Simulation summary

1. orthorhombic Pd$_2$AuBi$_2$ (space group Immm): DFT (r2SCAN) reflectance (450 nm) 58 %, reflectance (550 nm) 61 %, reflectance (633 nm) 63 %, reflectance (650 nm) 64 %
2. hexagonal CoIr$_3$ (space group P-6m2): DFT (r2SCAN) reflectance (450 nm) 67 %, reflectance (550 nm) 69 %, reflectance (633 nm) 70 %, reflectance (650 nm) 71 %
3. tetragonal BaPt$_2$Zn$_4$ (space group P4$_2$/mnm): DFT (r2SCAN) reflectance (450 nm) 51 %, reflectance (550 nm) 60 %, reflectance (633 nm) 56 %, reflectance (650 nm) 53 %
4. monoclinic YCuGe$_2$ (space group P2$_1$/m): DFT (r2SCAN) reflectance (450 nm) 56 %, reflectance (550 nm) 56 %, reflectance (633 nm) 57 %, reflectance (650 nm) 57 %
5. cubic ZnGa$_7$ (space group Fm-3m): DFT (r2SCAN) reflectance (450 nm) 94 %, reflectance (550 nm) 94 %, reflectance (633 nm) 94 %, reflectance (650 nm) 94 %
6. Y2Cu7Ga3 (space group P2/m): DFT (r2SCAN) reflectance (450 nm) 43 %, reflectance (550 nm) 46 %, reflectance (633 nm) 64 %, reflectance (650 nm) 67 %
7. tetragonal YZrCu (space group P4/nmm): DFT (r2SCAN) reflectance (450 nm) 48 %, reflectance (550 nm) 52 %, reflectance (633 nm) 58 %, reflectance (650 nm) 57 %
8. tetragonal YMgPt$_6$ (space group P4/mmm): DFT (r2SCAN) reflectance (450 nm) 67 %, reflectance (550 nm) 58 %, reflectance (633 nm) 50 %, reflectance (650 nm) 50 %
9. hexagonal Ni$_2$InAl (space group P6$_3$/mmc): DFT (r2SCAN) reflectance (450 nm) 47 %, reflectance (550 nm) 44 %, reflectance (633 nm) 42 %, reflectance (650 nm) 42 %
10. tetragonal SrGaN (space group P4/nmm): DFT (r2SCAN) reflectance (450 nm) 19 %, reflectance (550 nm) 25 %, reflectance (633 nm) 40 %, reflectance (650 nm) 43 %
11. cubic ZrMn$_3$Rh$_4$ (space group Im-3m): DFT (r2SCAN) reflectance (450 nm) 49 %, reflectance (550 nm) 52 %, reflectance (633 nm) 50 %, reflectance (650 nm) 51 %
12. ScAl (space group Pbam): DFT (r2SCAN) reflectance (450 nm) 55 %, reflectance (550 nm) 55 %, reflectance (633 nm) 56 %, reflectance (650 nm) 56 %
13. cubic ZrAgAuIn (space group F-43m): DFT (r2SCAN) reflectance (450 nm) 54 %, reflectance (550 nm) 52 %, reflectance (633 nm) 46 %, reflectance (650 nm) 46 %
14. cubic VMnFeSi (space group F-43m): DFT (r2SCAN) reflectance (450 nm) 65 %, reflectance (550 nm) 65 %, reflectance (633 nm) 62 %, reflectance (650 nm) 62 %
15. monoclinic La$_2$Al$_3$Si$_2$ (space group C2/m): DFT (r2SCAN) reflectance (450 nm) 58 %, reflectance (550 nm) 58 %, reflectance (633 nm) 57 %, reflectance (650 nm) 57 %
16. orthorhombic Mg$_2$Pd$_3$Ga (space group Cmmm): DFT (r2SCAN) reflectance (450 nm) 40 %, reflectance (550 nm) 57 %, reflectance (633 nm) 71 %, reflectance (650 nm) 74 %
17. monoclinic Ca$_2$NiIn$_2$ (space group C2/m): DFT (r2SCAN) reflectance (450 nm) 57 %, reflectance (550 nm) 61 %, reflectance (633 nm) 63 %, reflectance (650 nm) 63 %
18. tetragonal MgPd$_{15}$Sb$_4$ (space group P4/mmm): DFT (r2SCAN) reflectance (450 nm) 63 %, reflectance (550 nm) 65 %, reflectance (633 nm) 64 %, reflectance (650 nm) 64 %
19. monoclinic Sc$_2$Pt$_4$Ga$_3$ (space group C2/m): DFT (r2SCAN) reflectance (450 nm) 43 %, reflectance (550 nm) 53 %, reflectance (633 nm) 59 %, reflectance (650 nm) 60 %
20. hexagonal SrCuGe (space group P-6m2): DFT (r2SCAN) reflectance (450 nm) 54 %, reflectance (550 nm) 67 %, reflectance (633 nm) 65 %, reflectance (650 nm) 64 %
21. tetragonal InSe (space group I4/mmm): DFT (r2SCAN) reflectance (450 nm) 46 %, reflectance (550 nm) 50 %, reflectance (633 nm) 46 %, reflectance (650 nm) 46 %
22. hexagonal Hf$_3$Ni$_4$Si$_2$ (space group P-62m): DFT (r2SCAN) reflectance (450 nm) 49 %, reflectance (550 nm) 57 %, reflectance (633 nm) 53 %, reflectance (650 nm) 53 %
23. Pd12Sn3As (space group P4/mmm): DFT (r2SCAN) reflectance (450 nm) 65 %, reflectance (550 nm) 67 %, reflectance (633 nm) 66 %, reflectance (650 nm) 66 %
24. orthorhombic Ta$_6$Nb$_5$Ir (space group Immm): DFT (r2SCAN) reflectance (450 nm) 53 %, reflectance (550 nm) 56 %, reflectance (633 nm) 59 %, reflectance (650 nm) 60 %